Simulation summary

B4HfV [Immm] by PBE → N(E) within ~0.4 eV of E_F 0.355 states/eV per atom, largest normal-mode wavenumber at the simulation cell's Brillouin-zone center 871.8 cm-1, directionally averaged bare plasma frequency 5.018 eV, directionally averaged resistivity–mean free path product 10.02 10⁻¹⁶ Ω m², mixing energy relative to HfB2 and VB2 in the P6/mmm structure 75.46 meV atom⁻¹
tantalum carbide [F-43m], neutral tantalum vacancy, supercell size: 32 atoms by PBE → N(E) within ~0.4 eV of E_F 0.322 states/eV per atom
Al3C3In [P-6m2], nitrogen atom occupying a carbon lattice site (4-fold site), N doping level: 8.33% by PBE → N(E) within ~0.4 eV of E_F 0.219 states/eV per atom
CoGe2Ni [Pmn21] by r2SCAN → N(E) within ~0.4 eV of E_F 0.396 states/eV per atom